LAK ΔSCF on r²SCAN geometries predicts that a Ga atom (neighbours O at 1.82, 1.85, 1.86 and 1.91 Å; nearest metal Ga at 2.76 Å; 1.93 Å from the defect) at an O vacancy (charge +2; the missing O was bonded to 1 In and 2 Ga; nearest metals Ga at 1.9 Å, Ga at 2.2 Å, In at 2.7 Å, Ga at 3.2 Å and Zn at 3.5 Å) in amorphous InGaZnO4 of low density (5.24 g/cm³) (remark: not checked against measurements; a learned potential made the glass; without the cell's charged background, about 0.2 eV higher per unit of positive charge) has a Ga 2p binding energy relative to the average for gallium in the defect-free film of 0.88 eV.

HSE06 ΔSCF on r²SCAN geometries predicts that a Ga atom (neighbours O at 1.83, 1.88 and 1.89 Å; H at 1.58 Å; nearest metal Ga at 2.99 Å; 1.58 Å from the defect) at an O vacancy holding two H (charge 0; as two H on metals; the missing O was bonded to 2 Ga and 1 Zn; nearest metals Ga at 1.7 Å, Zn at 2.0 Å, Ga at 2.0 Å, Ga at 3.1 Å and In at 3.4 Å) in amorphous InGaZnO_x (In/Ga/Zn molar ratio 1/3/2) (remark: not checked against measurements; a learned potential made the glass) has a Ga 2p binding energy relative to the average for gallium in the defect-free film of -0.24 eV.

HSE06 ΔSCF on r²SCAN geometries predicts that Rh on Ga's site in β-Ga2O3 in C2/m (charge 0, on the Ga site with 6 O at 1.94 to 2.07 Å, atom: Ga with 4 O at 1.83 to 1.87 Å, 3.4 Å from the defect) (remark: such values missed their lab check, which had only other elements) has a Ga 2p core-level shift relative to the same site in the perfect crystal of -0.10 eV and a Ga 2p BE shift referenced to the mean over Ga sites in the pristine host of -0.06 eV.

LAK ΔSCF on r²SCAN geometries gives a Ga atom (neighbours O at 1.94, 1.95, 1.95 and 1.98 Å; H at 1.66 Å; nearest metal In at 2.96 Å; 1.66 Å from the defect) at an O vacancy holding two H (charge 0; as two H on metals; the missing O was bonded to 2 In and 2 Ga; nearest metals Ga at 2.1 Å, In at 2.1 Å, Ga at 2.2 Å, In at 2.5 Å and Ga at 3.3 Å) in amorphous InGaO_x (In/Ga = 3/1) (remark: not checked against measurements; a learned potential made the glass) a Ga 2p binding energy relative to the average for gallium in the defect-free film of -0.15 eV.

r²SCAN ΔSCF predicts that a metal with a share of the trapped electrons at an O vacancy (charge 0) in amorphous InGaZnO_x (In/Ga/Zn molar ratio 1/3/6) (remark: not checked against measurements; a learned potential made the glass; some sites may ionize in a larger cell; some sites include a lasting rearrangement of the glass) has a Ga 2p binding energy minus its mean value in the defect-free film (averaged over 19 Ga sites) of -0.27 eV, a min. ΔBE(Ga 2p) (19 Ga sites, vs. mean Ga BE of the defect-free film) of -0.91 eV, an Eb(Ga 2p, highest of 19 Ga sites) − Eb(Ga 2p, defect-free film mean) of 0.69 eV and a 1σ scatter in ΔEB(Ga 2p) over 19 sites where the atom is Ga of 0.35 eV.